Calculated properties

Task: estimate the r²SCAN result for Y3Ir2Ga7 (No. 65).
Answer: Fermi-level DOS projected onto Y 4d orbitals (per eV per Y atom) 0.59, Fermi-level DOS projected onto Ir 5d orbitals (per eV per Ir atom) 0.47, Fermi-level DOS projected onto Ga 4s orbitals (per eV per Ga atom) 0.027 and Fermi-level DOS projected onto Ga 4p orbitals (per eV per Ga atom) 0.30

Q: What does r²SCAN give for K2BaPbF6 (No. 14)?
A: The 3p orbital population per K atom (occupied states) is 6.0, the occupied K 3p band centre relative to the VBM is -11.46 eV, the 5p orbital population per Ba atom (occupied states) is 5.9, the occupied Ba 5p band centre relative to the VBM is -10.05 eV, the 6s orbital population per Pb atom (occupied states) is 1.9 and the occupied Pb 6s band centre relative to the VBM is -4.46 eV.

Task: estimate the r²SCAN result for SrIr3Ga4 (No. 123).
Answer: R(450 nm) 56 %, R(550 nm) 55 %, R(633 nm) 57 % and R(650 nm) 58 %

Q: What does r²SCAN give for BaMgPtZn2 (Imm2)?
A: The Fermi-level density of states is 0.47 per eV per atom.

Task: estimate the r²SCAN+U result for RbGaUBr6 (No. 163).
Answer: cell volume per atom 41.0 Å3/atom

Task: estimate the r²SCAN result for SrLaIrO6 (No. 163).
Answer: ρλ product along the least favorable axis 95.7 ×10⁻¹⁶ Ω m² and spin polarisation of the current 100 %

Q: What does r²SCAN give for Sc2Co7 (No. 12)?
A: The average Bader volume of Sc is 10.2 Å^3 and the average Bader volume of Co is 13.7 Å^3.

Q: What does r²SCAN+rVV10 give for NH4HF2 (Pmna)?
A: The V_zz at the N nucleus is 0.06 ×10²¹ V/m², the asymmetry parameter η of the N EFG tensor is 0.85, the absolute value of the nuclear quadrupole coupling constant of nitrogen is 0.030 MHz and the highest NQR transition frequency for N is 0.029 MHz.